First-principles data

crystal  space group  system  theory  remark  result  measured
α-quartz silica  -  (0001) surface plane, 7.3 Å film  PBEsol  -  electron affinity 4.9 eV  SiO2 (amorphous): electron affinity 0.9 eV (298 K)
Si3CGe2  P3m1  Ge(Si)[0] (next to 1 C), 24-atom cell, from the pure elements  SCAN  doubtful: it includes the strain energy of another functional's geometry  defect formation energy 0.5 eV  -
YScSi2O7  C2  Ga substituting for Si, 1 in 6  PBE  -  substitution energy 5.5 eV  -
GaZn2Ni3  P4/mmm  (110) surface plane, 5.9 Å film  MACE-MPA-0 (machine-learned potential)  -  surface energy 1.4 J/m²  -
LiSbSeS  Pm  -  PBE  -  energy of formation -0.6 eV per atom  -
Pt2Sn2Se3S5  -  freestanding sheet  HSE06  doubtful  electron affinity 4.6 eV  -
TiHfSnSr3O9  Amm2  -  MACE-MPA-0+D3(BJ) (machine-learned potential)  doubtful: the cell and its end members may not have kept one structure  energy of mixing from Sr3SnTi2O9 and Sr3SnHf2O9 in the Cmmm structure 2.286 meV/atom  -
NbTiBa2O6  P4/mmm  V(O)[0] (next to 1 Nb and 1 Ti), 30-atom cell  PBEsol  -  mean outward shift of the defect site's first shell of neighbours 0.053 Å; largest shift of a host atom 0.065 Å  -
GaYO3  R3c  -  r2SCAN  -  hole mass (harmonic mean over directions) 2.213 m_e; shear modulus (Hill average) 76.86 GPa; Young's modulus (Hill average) 197.4 GPa; highest zone-centre vibration of the computed cell 699.6 cm⁻¹; energy of mixing from Y2O3 and Ga2O3 in the R-3c structure -1.419 meV/atom; Poisson's ratio (Hill average) 0.284  -
MgS (magnesium sulfide)  P63mc  In(Mg) (site 1 of 2), 1 in 16  LDA  doubtful: the moment doesn't fit the electron count, so bands are partly filled on this k-mesh  net spin moment of the cell 0.557 μB; largest spin moment on one atom 0.143 μB  -
Li2NaRbO2  Pmn21  -  SevenNet-0 (machine-learned potential)  -  shear modulus (Hill average) 15.42 GPa; Young's modulus (Hill average) 39.26 GPa; highest zone-centre vibration of the computed cell 746.4 cm⁻¹; Poisson's ratio (Hill average) 0.273; longitudinal speed of sound in a polycrystal 4.438 km/s; transverse speed of sound in a polycrystal 2.479 km/s  -
Al2CuAg2  -  (001) surface slab, about 9 Å thick ({110} on the underlying tetragonal axes), with Ni for the outermost Ag  PBEsol  -  calculated band gap 0.0 eV  -